{"compound": "*MoOCl₃ → *MoOCl₂ + *Cl on CO*-precovered Mo(110), 10.7 CO* nm⁻²", "system": "surface cell area 1.12 nm²", "method": "harmonic transition-state theory on rev-vdW-DF2", "remark": "this method missed its lab check on clean surfaces' barriers; the saddle has no imaginary mode on a rigid slab; may be too fast, as any rise to the separated fragments isn't counted", "log10(s_r) at 300 °C, with s_r the reactive sticking coefficient without blocking by the layer": 0.0}
{"compound": "the reaction Ru(cymene)(tmm)* → Ru(tmm)* + cymene* on Ru(0001) precovered with 1.9 tmm per nm²", "system": "1.59 nm² cell, cymene: p-cymene, tmm: trimethylenemethane", "method": "harmonic transition-state theory on RPBE//rev-vdW-DF2", "remark": "DFT didn't follow the whole path; may be too fast, as any rise to the separated fragments isn't counted", "log10(s_r) at 300 °C, with s_r the reactive sticking coefficient without blocking by the layer": -27.3}
{"compound": "the reaction NH3* → NH2* + H* on Ir(211) precovered with 1.6 (EtCp) per nm²", "system": "1.82 nm² cell", "method": "harmonic transition-state theory on RPBE//rev-vdW-DF2", "remark": "any barrier to entering the layer is left out", "log10(s_r) at 300 °C, with s_r the reactive sticking coefficient without blocking by the layer": -4.6}